Calculated properties

HSE06 ΔSCF on r2SCAN+rVV10 geometries gives a surface In atom (bonded to 5 O, and to Cl of the adsorbate; 1.2 Å below the adsorbate-free surface's top heavy atom) beside reacted TaCl5 (split into Cl4Ta (on In and O) and Cl (on Ga)) on amorphous InGaZnO4 bearing 6.9 OH groups per square nanometer (at a coverage of 0.86/nm²) (remark: its lab check passed, but had no case like this; one small patch, and a learned potential made the glass; the surface is metastable, as it has a lower form; other products may be lower) an In 3d5/2 binding energy shift relative to the substrate peak of 0.60 eV. LAK on r2SCAN geometries gives a Zn atom (neighbours O at 1.97, 1.98, 1.99 and 2.09 Å; nearest metal Zn at 2.89 Å; 4.09 Å from the defect) at interstitial H (charge 0; as H on metal; nearest metals Zn at 1.7 Å, Ga at 3.0 Å, Zn at 3.4 Å, In at 3.4 Å and In at 3.5 Å) in amorphous 2:1:2 indium-gallium-zinc oxide (remark: a learned potential made the glass; the structure isn't a minimum in HSE06; this form is never the stable one in HSE06) a spin-up minus spin-down s-electron count in the atomic PAW sphere of -0.001 electrons, a l = 1 projected spin population in the atom's PAW augmentation sphere of 0.000 electrons and a d-orbital spin population in the atom's PAW sphere of 0.004 electrons. transition-state theory on ωB97M-V//r2SCAN+rVV10 predicts that the reaction O-[C6H15Si]* + HfCl4 → O-HfCl3* + [C6H15Si]Cl at a full inhibitor layer of butyl(dimethylamino)dimethylsilane (bound by SiMe2(nBu)(NMe2) + H* → SiC6H15* + C2H7N; 2.1 per nm²), less one molecule per cell, on amorphous SiO2 surface bearing 4.1 OH groups per nm² (1.45 nm² surface unit cell, gas-phase pressure of 10 Pa) (remark: not checked against measurements; one patch of a glass that a learned potential made; the slab has a lower form; with estimated vibrations) has a log10(net TOF / s⁻¹) at 150 °C, without competing reactions of -6.1, a log10(net TOF / s⁻¹) at 250 °C, without competing reactions of -5.1 and a log10(net TOF / s⁻¹) at 350 °C, without competing reactions of -4.4. rev-vdW-DF2//r2SCAN+rVV10 predicts that the reaction Hf* + 4 F* + 4 CH4(g) → Hf(CH3)4(g) + 4 HF(g) at the added Hf atom (originally bonded to 6 F) on HfF4(100) with one added HfF4 unit (lateral cell area of 1.52 nm²) (remark: r2SCAN+rVV10 missed its lab check on which materials etch) has an overall reaction energy per atom removed of 11.00 eV.